Calculated properties

r2SCAN+rVV10 gives Ni-doped antipolar orthorhombic Pbca Hf₀.₅Zr₀.₅O₂ with 9.38% Ni on the cation sites and 4.69% charge-compensating O vacancies on the O sites (fully relaxed Zr₁₅Hf₁₄Ni₃O₆₁ supercell, one special quasi-random structure) (remark: an electronic state is unsure) an ECN(Ni) of 5.1, a d_mean(Ni), bond length of 2.050 Å, an ECN(Hf) of 6.6, a d_mean(Hf), bond length of 2.120 Å, an ECN(Zr) of 6.6 and a d_mean(Zr), bond length of 2.142 Å.
r2SCAN+rVV10 gives Ni-doped monoclinic HfO₂ (P21/c) with Ni on 3.12% of cation sites and charge-compensating vacancies on 1.56% of O sites (fully relaxed Hf₃₁NiO₆₃ supercell, one special quasi-random structure) an ECN(Ni) of 5.2, a d_mean(Ni), bond length of 2.082 Å, an ECN(Hf) of 6.7, a d_mean(Hf), bond length of 2.122 Å, an ECN(O) of 3.4 and a d_mean(O), bond length of 2.122 Å.
r2SCAN+rVV10 predicts that Hf₀.₅Zr₀.₅O₂ (polar orthorhombic Pca2₁) doped with Ni on 6.25% of the cation sublattice and charge-balanced by vacancies on 3.12% of O sites (fully relaxed Hf₁₅Zr₁₅Ni₂O₆₂ supercell, one special quasi-random structure) has an ECN(Ni) of 4.9, a d_mean(Ni), bond length of 2.045 Å, an ECN(Hf) of 6.6, a d_mean(Hf), bond length of 2.123 Å, an ECN(Zr) of 6.6 and a d_mean(Zr), bond length of 2.140 Å.